Calculated properties

Compound	Functional	Remark	Result
P42/mnm FeF2(001) on Fm-3m PbTe(100)	r2SCAN+rVV10	-	work of separation per unit area 0.885 J/m²; smallest cross-interface atomic separation 2.67 Å; interface dipole potential 0.203 eV
Pnma BeAl$_{2}$O$_{4}$(101)/P6$_{3}$mc GaN(11$\bar{2}$0) interface	r2SCAN+rVV10 with HSE06 band edges	-	E$_{v}$(film) - E$_{v}$(substrate) -2.18 eV; E$_{c}$(film) - E$_{c}$(substrate) 3.03 eV
Pmc2$_{1}$ AlGaN$_{2}$(100) [wurtzite (11-20)] with a Pm$\bar{3}$m TmMg(110) overlayer, coincidence cell 3	r2SCAN+rVV10	this method failed a lab check: work of separation	work of separation per unit area 2.56 J/m²
Rh(111) on ZrO2(210) (polar orthorhombic hafnia structure)	r2SCAN+rVV10	-	equilibrium interface separation d$_{eq}$ 1.83 Å